First-principles data

Ga5CoY (No. 123), (001)-plane biaxial strain: +2.25%, cell clamped out of plane by DFT-r2SCAN → average distance from each atom to its closest neighbor 2.634 Å, minimum first-shell coordination distance d_min of Y 3.006 Å, largest Y–ligand distance in the first coordination shell 3.025 Å
Al2Co3Fe (No. 123), under uniaxial strain of +1% in the [001] direction, other dimensions fixed by DFT-PBEsol → average distance from each atom to its closest neighbor 2.437 Å, minimum first-shell coordination distance d_min of Al 2.458 Å, largest Al–ligand distance in the first coordination shell 2.479 Å
Fe2NiB3 (R32), on the lattice of Fe2RuB3 by DFT-r2SCAN → average distance from each atom to its closest neighbor 2.070 Å, average Ni-site bond length (6 nearest neighbors) 2.101 Å
Cu3AsTe4 (No. 121), +1.5% shear, axes [110] and [001] by DFT-r2SCAN → average distance from each atom to its closest neighbor 2.557 Å, minimum first-shell coordination distance d_min of As 2.686 Å, largest As–ligand distance in the first coordination shell 2.708 Å